Relaxed structures from a DFT study of atomic O adsorbed on Mo(321) precovered with 10.8 F per nm²

They can include metastable forms and reference structures, such as a clean host or a free molecule. Learned potentials proposed many of the starting structures, and made any amorphous part.

A slab (F12Mo66O), relaxed in rev-vdW-DF2 with the first 30 atoms held:
79
Lattice="9.9571 0 0 -1.9914 11.1768 0 0 0 22.5" pbc="T T F"
Mo 0 0 6
Mo 7.966 1.863 6
Mo 5.974 3.726 6
Mo 3.983 5.588 6
Mo 1.991 7.451 6
Mo 0 9.314 6
Mo 2.987 0.532 6.841
Mo 0.996 2.395 6.841
Mo 8.961 4.258 6.841
Mo 6.97 6.121 6.841
Mo 4.978 7.983 6.841
Mo 2.987 9.846 6.841
Mo 5.974 1.065 7.683
Mo 3.983 2.927 7.683
Mo 1.991 4.79 7.683
Mo 0 6.653 7.683
Mo 7.966 8.516 7.683
Mo 5.974 10.379 7.683
Mo 8.961 1.597 8.525
Mo 6.97 3.46 8.525
Mo 4.978 5.322 8.525
Mo 2.987 7.185 8.525
Mo 0.996 9.048 8.525
Mo -0.996 10.911 8.525
Mo 3.983 0.266 9.366
Mo 1.991 2.129 9.366
Mo 0 3.992 9.366
Mo 7.966 5.854 9.366
Mo 5.974 7.717 9.366
Mo 3.983 9.58 9.366
Mo 6.991 0.817 10.21
Mo 4.997 2.674 10.202
Mo 3.008 4.536 10.198
Mo 1.012 6.401 10.223
Mo -0.974 8.256 10.211
Mo 6.984 10.13 10.214
Mo 0.035 1.313 11.109
Mo 8.007 3.166 11.085
Mo 6.025 5.032 11.097
Mo 4.035 6.899 11.101
Mo 2.042 8.759 11.076
Mo 0.033 10.619 11.086
Mo 4.998 0.012 11.844
Mo 2.999 1.879 11.84
Mo 7.004 7.471 11.844
Mo 5.006 9.324 11.836
Mo 0.998 3.735 11.865
Mo -0.972 5.572 11.879
Mo 7.94 0.402 12.748
Mo 5.934 2.26 12.734
Mo 3.954 4.125 12.728
Mo 1.979 5.982 12.724
Mo 7.949 9.715 12.746
Mo 0.018 7.872 12.786
Mo 1.008 1.162 13.533
Mo 6.979 4.902 13.516
Mo 5.003 6.752 13.534
Mo 1.004 10.474 13.51
Mo 2.973 8.636 13.556
Mo 9.044 3.006 13.661
Mo 3.976 1.541 14.368
Mo 2.045 3.421 14.351
Mo -0.049 5.259 14.377
Mo 7.962 7.121 14.375
O 1.105 8.678 14.367
Mo 5.951 8.965 14.363
Mo 3.97 10.822 14.366
F 6.947 3.056 14.547
F 8.997 1.139 14.643
F 3.083 6.817 14.617
F 5.048 4.964 14.651
F -0.937 10.555 14.651
F 9.182 3.66 15.632
F 1.521 4.827 15.738
F 5.161 0.794 15.89
F 3.214 2.702 15.898
F -0.787 6.478 15.894
F 7.152 8.265 15.893
F 5.164 10.112 15.897

A slab (F12Mo66O), relaxed in rev-vdW-DF2 with the first 30 atoms held:
79
Lattice="9.9571 0 0 -1.9914 11.1768 0 0 0 22.5" pbc="T T F"
Mo 0 0 6
Mo 7.966 1.863 6
Mo 5.974 3.726 6
Mo 3.983 5.588 6
Mo 1.991 7.451 6
Mo 0 9.314 6
Mo 2.987 0.532 6.841
Mo 0.996 2.395 6.841
Mo 8.961 4.258 6.841
Mo 6.97 6.121 6.841
Mo 4.978 7.983 6.841
Mo 2.987 9.846 6.841
Mo 5.974 1.065 7.683
Mo 3.983 2.927 7.683
Mo 1.991 4.79 7.683
Mo 0 6.653 7.683
Mo 7.966 8.516 7.683
Mo 5.974 10.379 7.683
Mo 8.961 1.597 8.525
Mo 6.97 3.46 8.525
Mo 4.978 5.322 8.525
Mo 2.987 7.185 8.525
Mo 0.996 9.048 8.525
Mo -0.996 10.911 8.525
Mo 3.983 0.266 9.366
Mo 1.991 2.129 9.366
Mo 0 3.992 9.366
Mo 7.966 5.854 9.366
Mo 5.974 7.717 9.366
Mo 3.983 9.58 9.366
Mo 6.993 0.816 10.211
Mo 4.997 2.672 10.199
Mo 3.003 4.54 10.21
Mo 1.015 6.395 10.212
Mo -0.978 8.261 10.218
Mo 6.989 10.129 10.206
Mo 0.036 1.316 11.109
Mo 8.008 3.165 11.084
Mo 6.03 5.037 11.104
Mo 4.037 6.893 11.078
Mo 2.03 8.758 11.081
Mo 0.041 10.618 11.099
Mo 4.994 0.017 11.845
Mo 2.999 1.87 11.837
Mo 7.002 7.469 11.839
Mo 5.004 9.324 11.844
Mo 0.998 3.731 11.864
Mo -0.959 5.582 11.881
Mo 5.935 2.26 12.727
Mo 3.958 4.105 12.723
Mo 7.937 9.718 12.741
Mo 7.945 0.399 12.751
Mo 2.005 6.032 12.769
Mo -0.004 7.847 12.754
Mo 1.023 1.151 13.536
Mo 6.974 4.896 13.522
Mo 3 8.616 13.515
Mo 1.008 10.486 13.527
Mo 4.967 6.766 13.553
Mo 9.048 3.019 13.658
Mo 2.042 3.415 14.348
Mo 3.974 1.52 14.372
Mo -0.036 5.264 14.377
O 3.097 6.814 14.355
Mo 7.947 7.115 14.369
Mo 5.961 8.966 14.368
Mo 3.978 10.848 14.366
F 6.94 3.046 14.547
F 9.023 1.149 14.641
F 5.043 4.944 14.632
F 1.054 8.708 14.648
F -0.926 10.538 14.651
F 9.162 3.674 15.629
F 1.509 4.799 15.75
F 5.171 0.811 15.898
F 3.222 2.695 15.892
F -0.779 6.491 15.883
F 7.16 8.268 15.897
F 5.16 10.108 15.895

A slab (F12Mo66O), relaxed in rev-vdW-DF2 with the first 30 atoms held:
79
Lattice="9.9571 0 0 -1.9914 11.1768 0 0 0 22.5" pbc="T T F"
Mo 0 0 6
Mo 7.966 1.863 6
Mo 5.974 3.726 6
Mo 3.983 5.588 6
Mo 1.991 7.451 6
Mo 0 9.314 6
Mo 2.987 0.532 6.841
Mo 0.996 2.395 6.841
Mo 8.961 4.258 6.841
Mo 6.97 6.121 6.841
Mo 4.978 7.983 6.841
Mo 2.987 9.846 6.841
Mo 5.974 1.065 7.683
Mo 3.983 2.927 7.683
Mo 1.991 4.79 7.683
Mo 0 6.653 7.683
Mo 7.966 8.516 7.683
Mo 5.974 10.379 7.683
Mo 8.961 1.597 8.525
Mo 6.97 3.46 8.525
Mo 4.978 5.322 8.525
Mo 2.987 7.185 8.525
Mo 0.996 9.048 8.525
Mo -0.996 10.911 8.525
Mo 3.983 0.266 9.366
Mo 1.991 2.129 9.366
Mo 0 3.992 9.366
Mo 7.966 5.854 9.366
Mo 5.974 7.717 9.366
Mo 3.983 9.58 9.366
Mo 6.994 0.8 10.191
Mo 4.991 2.688 10.216
Mo 2.996 4.552 10.198
Mo 1.012 6.396 10.216
Mo -0.977 8.261 10.213
Mo 6.99 10.121 10.209
Mo 0.041 1.315 11.09
Mo 8 3.193 11.091
Mo 5.995 5.055 11.083
Mo 4.015 6.905 11.091
Mo 2.034 8.755 11.104
Mo 0.047 10.624 11.092
Mo 4.999 0.002 11.837
Mo 2.999 1.886 11.844
Mo 1 3.74 11.861
Mo -0.998 5.61 11.864
Mo 6.984 7.448 11.876
Mo 4.993 9.332 11.862
Mo 7.922 0.452 12.749
Mo 5.98 2.295 12.667
Mo -0.025 7.879 12.744
Mo 7.94 9.727 12.719
Mo 3.961 4.175 12.775
Mo 1.975 6.006 12.773
Mo 1.03 1.158 13.523
Mo 8.98 3.032 13.495
Mo 3.028 8.623 13.549
Mo 5.024 6.811 13.596
Mo 1.019 10.515 13.565
Mo 6.891 4.817 13.653
O 5.354 3.532 14.173
Mo 3.965 1.552 14.331
Mo 0.004 5.292 14.329
Mo 7.96 7.184 14.345
Mo 1.955 3.415 14.371
Mo 5.983 9.058 14.382
Mo 3.958 10.873 14.369
F 9.056 1.23 14.621
F -0.925 10.553 14.647
F 3.097 6.856 14.693
F 1.11 8.729 14.669
F 7.943 3.752 15.205
F 5.815 5.783 15.257
F -0.782 6.462 15.844
F 5.203 0.862 15.876
F 3.108 2.64 15.886
F 1.156 4.535 15.893
F 7.223 8.381 15.874
F 5.204 10.218 15.893

A slab (F12Mo66O), relaxed in rev-vdW-DF2 with the first 30 atoms held:
79
Lattice="9.9571 0 0 -1.9914 11.1768 0 0 0 22.5" pbc="T T F"
Mo 0 0 6
Mo 7.966 1.863 6
Mo 5.974 3.726 6
Mo 3.983 5.588 6
Mo 1.991 7.451 6
Mo 0 9.314 6
Mo 2.987 0.532 6.841
Mo 0.996 2.395 6.841
Mo 8.961 4.258 6.841
Mo 6.97 6.121 6.841
Mo 4.978 7.983 6.841
Mo 2.987 9.846 6.841
Mo 5.974 1.065 7.683
Mo 3.983 2.927 7.683
Mo 1.991 4.79 7.683
Mo 0 6.653 7.683
Mo 7.966 8.516 7.683
Mo 5.974 10.379 7.683
Mo 8.961 1.597 8.525
Mo 6.97 3.46 8.525
Mo 4.978 5.322 8.525
Mo 2.987 7.185 8.525
Mo 0.996 9.048 8.525
Mo -0.996 10.911 8.525
Mo 3.983 0.266 9.366
Mo 1.991 2.129 9.366
Mo 0 3.992 9.366
Mo 7.966 5.854 9.366
Mo 5.974 7.717 9.366
Mo 3.983 9.58 9.366
Mo 6.988 0.813 10.202
Mo 5 2.673 10.215
Mo 3.011 4.532 10.211
Mo 1.011 6.405 10.216
Mo -0.974 8.265 10.208
Mo 6.981 10.127 10.209
Mo 0.049 1.304 11.1
Mo 8.014 3.168 11.096
Mo 6.022 5.032 11.091
Mo 4.028 6.901 11.101
Mo 2.031 8.768 11.09
Mo 0.031 10.617 11.075
Mo 1.02 3.74 11.843
Mo -0.975 5.595 11.841
Mo 6.995 7.465 11.842
Mo 4.999 9.324 11.832
Mo 4.986 0.011 11.867
Mo 3.013 1.859 11.884
Mo 7.93 0.401 12.733
Mo 5.955 2.279 12.736
Mo 3.972 4.125 12.745
Mo 1.971 5.968 12.733
Mo 7.937 9.708 12.735
Mo 0.019 7.879 12.787
Mo 0.992 1.181 13.524
Mo 8.989 3.029 13.535
Mo 6.999 4.901 13.523
Mo 5 6.749 13.525
Mo 2.964 8.607 13.558
Mo 1.051 10.458 13.635
Mo 4.027 10.865 14.346
Mo 3.933 1.55 14.383
Mo 1.989 3.394 14.384
Mo -0.014 5.241 14.369
Mo 7.957 7.107 14.363
O 1.106 8.601 14.39
Mo 5.95 8.965 14.358
F 9.011 1.236 14.642
F 7.071 3.115 14.627
F 3.08 6.79 14.64
F -1.045 10.519 14.56
F 5.074 4.973 14.653
F 1.24 11.107 15.617
F 5.51 1.102 15.733
F 3.188 2.755 15.911
F 1.193 4.554 15.899
F -0.823 6.378 15.897
F 7.153 8.251 15.885
F 5.196 10.13 15.888
